{"compound": "orthorhombic Li₃ClI₂", "space_group": "Imm2", "system": "(001) biaxial strain, ε∥ = +1.5%, ε⊥ = 0", "method": "PET-OMat-S+D3(BJ) (machine-learned potential)", "energy relative to the unstrained cell [meV/atom]": 1.640, "mean in-plane stress, positive in tension [GPa]": 0.632}
{"compound": "rhombohedral Ga₄AlAs₃Sb₂", "space_group": "R3m", "system": "(10-10) biaxial strain, ε∥ = +2.4%, ε⊥ = 0", "method": "DFT (r2SCAN)", "energy relative to the unstrained cell [meV/atom]": 13.08, "mean in-plane stress, positive in tension [GPa]": 3.284}